amorphous SiO2 with a surface Si-CH3 density of 4.1 nm⁻², O atom (in C3H6O2; bonded to H and C; donating an H bond to O) of reacted EtCOOH (turned into C4H9O2 (with CH3 from the slab, on Si)), 0.69 nm⁻² coverage by r²SCAN+rVV10 (remark: one small patch, and a learned potential made the glass; other products may be lower) -> length of the O–H bond 0.97 Å, length of the O–C bond 1.41 Å, donated H-bond length (H···O) 2.21 Å, z − z(top heavy atom of the adsorbate-free surface) 1.4 Å